Calculated properties

formula	symmetry	functional	result
Cl5 Cs6	#12	r²SCAN+rVV10 shifted to the HSE06 gap	calculated blueshift of the absorption onset from the bandgap 0.19 eV; direct absorption edge (α = 10 μm⁻¹) 0.98 eV; α_dir(589 nm) 6.7 per μm; limiting efficiency of a 0.5-micrometre-thick solar cell based on the direct absorption spectrum 16.7 %
La1 Rb2 Se4 U1	#10	r²SCAN+rVV10 shifted to the HSE06 gap	calculated blueshift of the absorption onset from the bandgap 0.03 eV; direct absorption edge (α = 10 μm⁻¹) 3.79 eV; α_dir(589 nm) 5.8 per μm; limiting efficiency of a 0.5-micrometre-thick solar cell based on the direct absorption spectrum 31.8 %
KCuVCl5	C2/c	r²SCAN+U shifted to the HSE06 gap	calculated blueshift of the absorption onset from the bandgap 0.02 eV; direct absorption edge (α = 10 μm⁻¹) 1.84 eV; α_dir(589 nm) 40 per μm; limiting efficiency of a 0.5-micrometre-thick solar cell based on the direct absorption spectrum 26.4 %
Cl4 Co1 Li1 Na1	#5	r²SCAN+U+rVV10 shifted to the HSE06 gap	calculated blueshift of the absorption onset from the bandgap 0.25 eV
Rb8Br4Cl3	C2/m	r²SCAN+rVV10 shifted to the HSE06 gap	calculated blueshift of the absorption onset from the bandgap 0.22 eV; direct absorption edge (α = 10 μm⁻¹) 1.01 eV; α_dir(589 nm) 9.8 per μm; limiting efficiency of a 0.5-micrometre-thick solar cell based on the direct absorption spectrum 11.4 %
C15H9BrCl2O	#2	r²SCAN+rVV10 shifted to the HSE06 gap	calculated blueshift of the absorption onset from the bandgap 0.16 eV
Ce1 Cs3 Pu2 Se6	#12	r²SCAN+rVV10 shifted to the HSE06 gap	calculated blueshift of the absorption onset from the bandgap 0.28 eV; direct absorption edge (α = 10 μm⁻¹) 3.80 eV; α_dir(589 nm) 0.00 per μm; limiting efficiency of a 0.5-micrometre-thick solar cell based on the direct absorption spectrum 5.8 %
TlLaSnBr6	P-31c	r²SCAN+rVV10 shifted to the HSE06 gap	calculated blueshift of the absorption onset from the bandgap 0.26 eV; limiting efficiency of a 0.5-micrometre-thick solar cell based on the direct absorption spectrum 0.0 %
F6 Fe1 O2	#2	r²SCAN+rVV10 shifted to the HSE06 gap	calculated blueshift of the absorption onset from the bandgap 0.01 eV; direct absorption edge (α = 10 μm⁻¹) 3.14 eV; α_dir(589 nm) 0.00 per μm; limiting efficiency of a 0.5-micrometre-thick solar cell based on the direct absorption spectrum 7.1 %
Ce1 Cr2 O8 Rb1	#12	r²SCAN+U shifted to the HSE06 gap	calculated blueshift of the absorption onset from the bandgap 0.00 eV; direct absorption edge (α = 10 μm⁻¹) 1.87 eV; α_dir(589 nm) 12 per μm; limiting efficiency of a 0.5-micrometre-thick solar cell based on the direct absorption spectrum 19.6 %
F6 Pb1 Yb1	#12	r²SCAN shifted to the HSE06 gap	calculated blueshift of the absorption onset from the bandgap 0.04 eV; direct absorption edge (α = 10 μm⁻¹) 2.44 eV; α_dir(589 nm) 0.00 per μm; limiting efficiency of a 0.5-micrometre-thick solar cell based on the direct absorption spectrum 12.1 %
Ba3 Bi1 Hf2 O9	#164	r²SCAN shifted to the HSE06 gap	calculated blueshift of the absorption onset from the bandgap 0.03 eV; direct absorption edge (α = 10 μm⁻¹) 1.30 eV; α_dir(589 nm) 0.00 per μm; limiting efficiency of a 0.5-micrometre-thick solar cell based on the direct absorption spectrum 6.5 %